Computed values

FeIn7Se8 (P3m1) (close dopant pair) was studied in r²SCAN+D3(BJ) (remark: doubtful: the run may have ended in a false, metastable or unconverged electronic or spin state), where its interaction energy of the pair (negative for attraction) equals 0.069 eV.
A (11-20) slab of InAu3Sc4 (R-3m) (film thickness 9.6 Å) was studied in r²SCAN+SOC (remark: doubtful: it includes the strain energy of another functional's geometry), where its surface energy equals 1.12 J/m2.
Within r²SCAN+rVV10, a (110) slab of Rh3MnTi4 (P4/mmm) (film thickness 6.3 Å) is found to have a surface energy of 2.54 J/m2.
Within PBEsol, Pd at the Cd position in stannite CdCu2GeTe4 (substituted fraction x = 1/4) is found to have a calculated gap between filled and empty levels of 0.000 eV.